DFT results

Formula, System, Method, Remark, Energy of the heaped or upright form less the flat-lying form [eV]
Pt_3 cluster adsorbed on bare tetragonal W₂N(001) adopting the β-Mo₂N structure, prior to any reaction with the substrate, RPBE, "the same calculation in r2SCAN+rVV10 missed its lab check; a much lower form may have been missed; rests on an intact structure that is metastable against reacting with the surface; the surface is metastable, as it has a lower form; the flat form isn't level", 3.13